First-principles data

| Formula | Symmetry | System | Functional | Remark | Result |
|---|---|---|---|---|---|
| orthorhombic intermetallic Hf$_3$ZrCo$_2$ | #26 | Au$_{Co}$ defect (next to 5 Hf and 2 Zr), 1 out of 8 | r2SCAN meta-GGA | - | energy of substitution -0.4 eV |
| hexagonal Na$_3$Ba$_3$PBi$_2$ | #189 | (10-10) face, film 14.5 angstroms in thickness | HSE06 hybrid DFT | - | VBM depth below vacuum 3.1 eV |
| YWO4 | Cmmm | - | HSEsol+SOC | - | mean density of states in a window of roughly ±0.4 eV centred on E$_F$ 0.330 states/eV per atom |
| orthorhombic intermetallic YIrGa | #62 | (001) face, film 11.5 angstroms in thickness | HSE03 | doubtful: it includes the strain energy of another functional's geometry | γ$_{surf}$ 1.6 J/m² |
| modified spinel Zn$_2$SiO$_4$ | - | Ge$_{Si}$ defect, 1 out of 4 | r2SCAN+rVV10 | - | energy of substitution 3.4 eV |
| monoclinic barium strontium calcium telluride (Ba$_2$SrCaTe$_4$) | #10 | - | TM | doubtful | electron effective mass m* 0.36 m₀ |
| tetragonal NiCoY$_2$B$_2$N$_2$ | #115 | neutral Co$_{N}$ defect, 32-atom host supercell, chemical potentials taken from the elemental phases | r2SCAN+rVV10 | - | formation enthalpy 6.0 eV |
| HfZrSn | P4/nmm | (100) surface, 4.1 Å film | DFT (PBEsol) | - | workfunction 3.8 eV |
| orthorhombic zirconium titanium oxide (Zr$_3$TiO$_8$) | #65 | - | r2SCAN+D3(BJ)-ATM | - | computed band-gap energy 3.0 eV |
| monoclinic LiNa$_4$SbO$_5$ | #8 | - | DFT (PBEsol) | - | electron effective mass m* 0.37 m₀ |
| triclinic PbK$_2$SSe | #2 | neutral V$_{S}$ defect, 30 atoms/cell | HSE06 hybrid DFT | - | computed max. energy gap near E$_F$ 1.069 eV; computed HOMO-LUMO energy gap ΔE$_{HL}$ 1.069 eV |
| V8AlGa3 | Immm | - | DFT (PBEsol) | - | volume per atom 14 Å^3/atom |
| monoclinic iron niobium oxide (FeNb$_2$O$_6$) | #12 | (010) face, film 7.5 angstroms in thickness | r2SCAN meta-GGA | - | γ$_{surf}$ 0.9 J/m² |
| tetragonal intermetallic Pu$_2$Pd$_2$In | #127 | - | SOGGA | not the ground state | mean density of states in a window of roughly ±0.2 eV centred on E$_F$ 3.435 states/eV per atom; DOS spin polarization near E$_F$ 82.03 %; highest spin magnetic moment among all atomic sites 5.134 μB |
| La4Pt4MgIn | P4/m | - | HSE06 hybrid DFT | doubtful: it includes the strain energy of another functional's geometry | energy relative to the composition-weighted average of La$_2$Pt$_2$In and La$_2$Pt$_2$Mg in their P4/mbm forms -2.067 meV/atom |
| MnNb2Ge | Ama2 | - | HSE06 hybrid DFT | - | Poisson's ratio (Hill) 0.295; polycrystalline longitudinal sound velocity 6.240 km/s; aggregate shear-wave velocity V$_S$ 3.367 km/s; Debye temperature (elastic) 455.3 K |